Task: estimate the r²SCAN+rVV10 result for Ge-alloyed polar Pca2₁ ZrO2 with Ge on 6.25% of cation sites (film orientation (001), biaxial strain +2%, alloy model: one Zr30Ge2O64 SQS, domain state: single, tensor axes: 1 = long axis, 3 = P direction from the fluorite reference).
Answer: clamped-ion piezoelectric coefficient e33 0.51 C/m², e33 − e33^(0), with e33^(0) the clamped-ion term -2.79 C/m² and elastic constant C33 without internal-strain relaxation 411 GPa

Q: What does ωB97X-D3(BJ) give for gaseous GaMe2(vinyl)⁺ (doublet, cation of: dimethyl(vinyl)gallium)?
A: The maximum Hirshfeld spin on an individual methyl ligand is 0.74 and the Hirshfeld spin density on the vinyl ligand is 0.05.

Q: What does rev-vdW-DF2 give for the decomposition of the TiI adsorbate to Ti and I adatoms on aluminum-terminated Al3Ti(110) (remark: this method missed its lab check)?
A: The reaction barrier measured from the adsorbed reactant is 0.85 eV.

Task: estimate the r²SCAN with half a core hole result for an O atom (neighbours Ga at 1.80 Å (which has 4 O), Ga at 1.88 Å (5 O), Zn at 1.92 Å (5 O)) in InGaZnO4 (amorphous) (undefected host, quenched structure no. 1, broadening width 1 eV, energies corrected to reproduce the experimental peak in ZnO) (remark: not checked against measurements; a learned potential made the glass).
Answer: cross section at the 1st of 3 maxima in the O K-edge NEXAFS spectrum 0.79 Mb, absolute height of the 2nd of 3 peaks in the oxygen K-edge absorption spectrum 1.10 Mb and maximum cross-section of the 3rd of 3 peaks in the O K-edge absorption spectrum 1.03 Mb

Q: What does LAK on r²SCAN geometries give for an O atom (bonded to 4 In; 3.45 Å from the defect) at an O vacancy holding one H (charge -1; as H on metal; the missing O was bonded to 3 In; nearest metals In at 1.4 Å, In at 1.9 Å, In at 2.3 Å, In at 3.1 Å and In at 3.8 Å) in In2O3 (amorphous) (remark: such values missed their lab check; a learned potential made the glass; metals trap two of the electrons, and in HSE06 such forms are almost never as stable as charge +1)?
A: The C_Q(¹⁷O) is 3.41 MHz.

Q: What does r²SCAN+rVV10 give for the band of the symmetric Ge-H stretch of GeH3 bonded to Si (one mode per cell) at the reacting site after the step GeH4(g) → GeH3* + H* (at the two atoms of one dimer (bare Si and bare Si)) on clean Si0.25Ge0.75(001)-2×1 (2.5 nm² supercell) (remark: the product may have lower forms)?
A: The harmonic vibrational wavenumber ν̃ is 2112 cm⁻¹, the ν_anh (Morse estimate) is 2033 cm⁻¹ and the harmonic wavenumber ν̃ of the deuterated analogue (D instead of H) is 1498 cm⁻¹.

Task: estimate the PBEsol + a Boltzmann size-effect model result for cubic LiIrIn2 in Fm-3m (orientation-averaged, single crystal, diffuse surface scattering (p = 0)) (remark: not checked against measurements; its bulk resistivity comes from a calculation that missed its lab check).
Answer: square-wire resistivity at 295 K and 5 nm linewidth 27.5 μΩ·cm, square-wire resistivity at 295 K and 10 nm linewidth 18.0 μΩ·cm, square-wire resistivity at 295 K and 20 nm linewidth 13.3 μΩ·cm and square-wire resistivity at 295 K and 50 nm linewidth 10.4 μΩ·cm

Q: What does ωB97M-V/C-PCM//B3LYP-D4 give for the aqueous oxidation of the Si-Si bond of Si(OH)-Si across the dimer of a nine-atom cage cut from Si(100) and capped with H (a cluster model of silicon) by peracetic acid (1 M etchant, +3 explicit H2O, multi-step oxidation) (remark: this method missed its lab check)?
A: The free energy of the pre-reaction complex with respect to the isolated reactants at 25 °C is 23.4 kJ/mol, the Gibbs free energy change for forming the intermediate adduct from the separated reactants at 25 °C is 80.7 kJ/mol, the Gibbs free energy change from the free reactants to the second transition state (Si–O bond forms as the Si–Si and O–O bonds break) at 25 °C is 86.0 kJ/mol and the ΔG(separated reactants → product complex) at 25 °C is -493.2 kJ/mol.

Q: What does DFT-r2SCAN give for a Zn atom (bonded to 4 O at 1.92 to 2.04 Å) in non-crystalline In–Ga–Zn oxide with [In]:[Ga]:[Zn] = 2:1:1 (defect-free, melt-quenched sample 4) (remark: such values missed their lab check; a learned potential made the glass)?
A: The electric quadrupole interaction constant C_Q(⁶⁷Zn) is -19.2 MHz and the quadrupolar asymmetry is 0.09.

Q: What does DFT-r2SCAN give for the Ag-F pair (Ag on Cu's site and F on Cu's site) in Cu in Fm-3m (108-site supercell, 2.82 Å apart, on lattice sites 2.53 Å apart, sharing no host neighbours)?
A: The V_rel(pair) − ΣV_rel(isolated defects) is -0.1 Å3, the largest displacement among the host lattice atoms is 0.13 angstrom, the Bader charge on Ag is -0.10 e, the nearest Ag–Cu separation is 2.57 angstrom, the distance of the silver atom from its nominal lattice position is 0.11 angstrom and the Bader charge on F is -0.75 e.

Q: What does PBE0-D3(BJ)/SMD//B3LYP-D4 with 12 explicit outer waters give for the loss of H⁺ and 2 H2O from [VO(C2H5NO2)(OH)2(H2O)2]⁺ in water to give [VO2(C2H4NO2)(H2O)] (ligand, in any protonation state: glycinate) (remark: the same calculation in ωB97M-V/SMD missed its lab check; the method's mean absolute error on like measurements is 2.2 log units)?
A: The pK_a at 25 °C is -3.1.

Task: estimate the DFT-r2SCAN result for a Ga atom (neighbours O at 1.85, 1.87, 1.96 and 2.24 Å; nearest metal Ga at 2.89 Å; 1.81 Å from the defect) with the most spin in its sphere at an O vacancy (charge +1; the missing O was bonded to 2 Ga and 1 Zn; nearest metals Ga at 1.8 Å, Ga at 1.9 Å, Zn at 2.6 Å, Ga at 3.5 Å and Ga at 3.8 Å) in non-crystalline Ga-Zn oxide of metal composition Ga:Zn = 1:1 (remark: not checked against measurements; a learned potential made the glass; this method's Ga and In couplings were 30 to 70% too small in two measured radicals; the isotropic part lacks core polarization; this form is never the stable one in HSE06).
Answer: ⁶⁹Ga isotropic hyperfine coupling constant 1254 MHz, ⁶⁹Ga principal HFCC (smallest in magnitude) 1199 MHz, ⁶⁹Ga hyperfine tensor eigenvalue of second-largest magnitude 1201 MHz and ⁶⁹Ga HFC tensor principal value of greatest magnitude 1363 MHz

Task: estimate the DFT-PBEsol result for orthorhombic Pt2Al in Pnma (r2SCAN-optimized geometry with lattice parameters b < a < c).
Answer: specific Sharvin conductance, (001) plane 0.536 ×10¹⁵ S/m², specific Sharvin conductance, (100) plane 0.365 ×10¹⁵ S/m², specific Sharvin conductance, (010) plane 0.478 ×10¹⁵ S/m², specific Sharvin conductance, (110) plane 0.445 ×10¹⁵ S/m², specific Sharvin conductance, (101) plane 0.428 ×10¹⁵ S/m² and specific Sharvin conductance, (011) plane 0.509 ×10¹⁵ S/m²

Q: What does DFT-PBEsol give for L10 NiZn (remark: not checked against measurements)?
A: The specific Sharvin conductance, (001) plane is 1.07 ×10¹⁵ S/m², the specific Sharvin conductance, (100) plane is 0.707 ×10¹⁵ S/m², the specific Sharvin conductance, (110) plane is 0.614 ×10¹⁵ S/m², the specific Sharvin conductance, (101) plane is 0.791 ×10¹⁵ S/m², the specific Sharvin conductance, (111) plane is 0.744 ×10¹⁵ S/m² and the ⟨G/A⟩ in the ballistic limit, averaged over all plane normals is 0.782 ×10¹⁵ S/m².

Q: What does RPBE + Boltzmann transport give for rock-salt LuS in Fm-3m (remark: the same calculation in r2SCAN missed its lab check; the phonons aren't converged; the mean free path is too short for Boltzmann transport to be reliable)?
A: The ρ_ph(295 K) is 34.7 μΩ·cm, the ρ_ph(373 K) is 43.9 μΩ·cm and the ρ_ph(673 K) is 77.2 μΩ·cm.

Q: What does ωB97M-V//ωB97X-D3(BJ) give for the gas-phase dissociation SiEtCl → SiCl + C2H5 (remark: not checked against measurements)?
A: The bond dissociation energy at 0 K is 3.01 eV.

Task: estimate the HSE06 on r²SCAN+rVV10 geometries result for 4H-structured LaLuO3 (vanishing stress tensor) (remark: not checked against measurements; the 4H hexagonal cell is probably only metastable; the 4H hexagonal cell's phonons weren't tested).
Answer: energy with the perovskite phase taken as zero 568.2 meV per formula unit

Task: estimate the r²SCAN+rVV10//rev-vdW-DF2 result for the reaction SiF* + H* → HF* + Si* on Mo/Si-terminated tetragonal MoSi2(110) (remark: the same calculation in rev-vdW-DF2 missed its lab check; a lower path, on which other bonds change too, may exist).
Answer: activation energy relative to the separately adsorbed reactants 2.24 eV

Q: What does HSE06 (relaxed in HSE06) give for O interstitial in amorphous In-Ga-O (In:Ga = 1:1) (at a site where it rests at charge 0 as a peroxide ion, with O bonded to In at 2.19 Å, In at 2.24 Å, Ga at 2.33 Å, and O bonded to Ga at 1.87 Å, In at 2.36 Å) (remark: a learned potential made the glass; not checked against measurements, and a related check on crystals missed; one site in one model)?
A: The (-1/0) CTL below the CBM is 0.70 eV, the (-2/-1) CTL below the CBM is 0.96 eV, the (-2/0) CTL above the VBM is 1.71 eV, the (-1/0) CTL above the VBM is 1.84 eV and the (-2/-1) CTL above the VBM is 1.59 eV.

Q: What does DFT-r2SCAN give for the 11 O atoms (those within 4 Å of the defect) at an O vacancy (charge +2; the missing O was bonded to 2 In and 2 Zn; nearest metals Zn at 2.1 Å, In at 2.1 Å, In at 2.5 Å, Zn at 2.7 Å and Zn at 3.3 Å) in non-crystalline In–Ga–Zn oxide with [In]:[Ga]:[Zn] = 1:1:2 (remark: not checked against measurements; a learned potential made the glass; without the cell's charged background, about 0.2 eV higher per unit of positive charge)?
A: The mean O 1s binding energy shift in the initial-state approximation, relative to the same atoms without the defect is 0.21 eV.

Q: What does HSE06 on r²SCAN+rVV10 geometries give for tetragonal PbTiO3 with F replacing O at the 180° domain wall on (100) (strained to match SrTiO3 in a and b, defect carrying charge +1 at (0, 0.5, 0.5) in units of the non-polar parent's lattice vectors, sheet density of one defect per 65 Å² of wall, wall translated with a flat profile) (remark: not checked against measurements; may not be converged with the cell's length)?
A: The intrinsic domain-wall motion barrier (no defect) for the same wall area is 0.402 eV.

Q: What does r²SCAN-D4//PBE0-D3(BJ) give for the gas-phase reaction Hf(NMe2)3(OiPr) → Hf(NMe2)3(OH) + propene (remark: not checked against measurements)?
A: The ΔH‡_298K for a single step is 247.9 kJ/mol.

Q: What does RPBE on rescaled rev-vdW-DF2 geometries give for the CoSi(100) slab with one S atom substituted at the Si site 0.6 Å below its Co/Si-terminated surface (S displaced from the lattice site after relaxation) (remark: the same calculation in rev-vdW-DF2 missed its lab check on pure metals)?
A: The E_seg (vs. equivalent site 4.4 Å deep, negative when this site is preferred) is -1.66 eV.

Q: What does ωB97M-V//ωB97X-D3(BJ) give for the gas-phase oxidative addition of Si2H6 to RhCl(CO)2 to form Rh(SiH3)2Cl(CO)2 (remark: this method missed its lab check on activation energies)?
A: The enthalpic barrier at 298 K from infinitely separated reactants along the singlet reaction path is -74.0 kJ/mol.